DFT results

Formula & Space group & System & experiment & Method & Result \\
\hline
CuSrSb2O5 & P-31m & - & - & DFT (r2SCAN) & mass per unit volume 5.48 g/cm3; energy relative to competing phases 156 meV per atom; E_coh per atom 4.44 eV per atom; N(EF) 0.11 per eV per atom \\
Ga5NiSr2Si & Cmcm & - & - & DFT (r2SCAN) & mass per unit volume 5.64 g/cm3; energy relative to competing phases 40 meV per atom; E_coh per atom 3.51 eV per atom; N(EF) 0.35 per eV per atom \\
VLa2N3 & Immm & - & - & DFT (r2SCAN) & mass per unit volume 6.71 g/cm3; energy relative to competing phases 62 meV per atom; E_coh per atom 5.93 eV per atom; N(EF) 0.14 per eV per atom \\
indium monoxide & Fm-3m & no spin & - & DFT (r2SCAN) & mass per unit volume 6.78 g/cm3; E_coh per atom 3.87 eV per atom; N(EF) 0.011 per eV per atom \\
Hf2ZnO5 & Cmc21 & - & - & DFT (r2SCAN) & mass per unit volume 9.13 g/cm3; energy relative to competing phases 26 meV per atom; E_coh per atom 6.78 eV per atom \\
SiNH & Pmn21 & - & - & DFT (r2SCAN) & mass per unit volume 2.08 g/cm3; E_coh per atom 4.66 eV per atom \\
MoY2O5 & P-1 & - & - & DFT (r2SCAN) & mass per unit volume 5.66 g/cm3; energy relative to competing phases 27 meV per atom; E_coh per atom 6.75 eV per atom \\
CoZnAg2S3 & Pm & - & - & r2SCAN+rVV10 & mass per unit volume 5.90 g/cm3; energy relative to competing phases 73 meV per atom; E_coh per atom 3.62 eV per atom; N(EF) 0.04 per eV per atom \\
strontium carbonate & C2/c & - & SrCO3 (Pnma): density 3.7 g/cm³ (288 to 298 K) & DFT (r2SCAN) & mass per unit volume 3.85 g/cm3; energy relative to competing phases 309 meV per atom; E_coh per atom 5.74 eV per atom \\
NbCr2O6 & Pbcn & - & - & r2SCAN+U & mass per unit volume 5.28 g/cm3; energy relative to competing phases 19 meV per atom \\
ordered Ga1.5Al0.5O3 & C2 & - & - & DFT (r2SCAN) & mass per unit volume 5.39 g/cm3; E_coh per atom 5.29 eV per atom \\
RuZrP2 & C2/m & - & - & r2SCAN+rVV10 & mass per unit volume 6.74 g/cm3; energy relative to competing phases 288 meV per atom; E_coh per atom 5.77 eV per atom; N(EF) 0.15 per eV per atom \\
CuNi4Se5 & R3m & - & - & r2SCAN+rVV10 & mass per unit volume 7.14 g/cm3; energy relative to competing phases 39 meV per atom; E_coh per atom 4.03 eV per atom; N(EF) 0.49 per eV per atom \\
SnLaSbO6 & Pna21 & - & - & r2SCAN+rVV10 & mass per unit volume 6.68 g/cm3; E_coh per atom 5.48 eV per atom \\
B2O3 & Cc & - & B2O3 (amorphous, vitreous): density 1.8766 g/cm³ (273 K); B2O3 (hexagonal, P3121): cohesive energy 6.4718 eV per atom (0 K) & DFT (r2SCAN) & mass per unit volume 3.27 g/cm3; energy relative to competing phases 114 meV per atom; E_coh per atom 6.61 eV per atom \\
Zr2TiN4 & Cmc21 & - & - & DFT (r2SCAN) & mass per unit volume 5.99 g/cm3; E_coh per atom 6.76 eV per atom; N(EF) 0.019 per eV per atom \\
Mo3Zr2O10 & P-1 & - & - & DFT (r2SCAN) & mass per unit volume 6.06 g/cm3; E_coh per atom 6.49 eV per atom; N(EF) 0.11 per eV per atom \\
Ag2CdSiSeS3 & Cm & - & - & DFT (r2SCAN) & mass per unit volume 4.79 g/cm3; energy relative to competing phases 25 meV per atom; E_coh per atom 3.39 eV per atom \\
AlAgSr & Ima2 & - & - & DFT (r2SCAN) & mass per unit volume 4.87 g/cm3; energy relative to competing phases 27 meV per atom; E_coh per atom 3.02 eV per atom; N(EF) 0.44 per eV per atom \\
BiMn2As & Pnma & - & - & DFT (r2SCAN) & mass per unit volume 7.82 g/cm3; energy relative to competing phases 88 meV per atom; E_coh per atom 3.09 eV per atom; N(EF) 0.41 per eV per atom \\
TaScO3S & P21/c & - & - & r2SCAN+rVV10 & mass per unit volume 7.02 g/cm3; energy relative to competing phases 28 meV per atom; E_coh per atom 7.04 eV per atom \\
RhAg2SiSe5 & P21/m & - & - & r2SCAN+rVV10 & mass per unit volume 6.03 g/cm3; energy relative to competing phases 64 meV per atom; E_coh per atom 3.72 eV per atom \\
IrCu2O4 & P-1 & - & - & DFT (r2SCAN) & mass per unit volume 8.80 g/cm3; energy relative to competing phases 83 meV per atom; E_coh per atom 4.52 eV per atom; N(EF) 0.23 per eV per atom \\
Ti3O4 & Pmmm & - & - & r2SCAN+U & mass per unit volume 4.57 g/cm3; energy relative to competing phases 71 meV per atom \\
iron diboride & R-3m & - & - & DFT (r2SCAN) & mass per unit volume 5.49 g/cm3; energy relative to competing phases 80 meV per atom; E_coh per atom 5.78 eV per atom; N(EF) 0.01 per eV per atom \\
ZrSrSi & Pmmn & - & - & DFT (r2SCAN) & mass per unit volume 4.02 g/cm3; energy relative to competing phases 53 meV per atom; E_coh per atom 4.67 eV per atom; N(EF) 0.23 per eV per atom \\
Ta2ZnO5 & Amm2 & - & - & DFT (r2SCAN) & mass per unit volume 7.59 g/cm3; energy relative to competing phases 46 meV per atom; E_coh per atom 6.61 eV per atom; N(EF) 0.06 per eV per atom \\
VSb2Se7 & P-1 & - & - & r2SCAN+rVV10 & mass per unit volume 5.40 g/cm3; energy relative to competing phases 15 meV per atom; E_coh per atom 3.33 eV per atom; N(EF) 0.14 per eV per atom \\
InGe14Sb & F-43m & - & - & DFT (r2SCAN) & mass per unit volume 5.32 g/cm3; E_coh per atom 3.64 eV per atom; N(EF) 0.048 per eV per atom \\
Mo2BaO6 & C2/m & - & - & DFT (r2SCAN) & mass per unit volume 5.71 g/cm3; energy relative to competing phases 84 meV per atom; E_coh per atom 5.83 eV per atom; N(EF) 0.24 per eV per atom \\
Cu2ZnO2 & P21 & - & - & DFT (r2SCAN) & mass per unit volume 6.14 g/cm3; energy relative to competing phases 60 meV per atom; E_coh per atom 3.89 eV per atom; N(EF) 0.02 per eV per atom \\
Co2Fe12P7 & P-6 & - & - & DFT (r2SCAN) & mass per unit volume 7.30 g/cm3; energy relative to competing phases 15 meV per atom; E_coh per atom 4.59 eV per atom; N(EF) 0.44 per eV per atom \\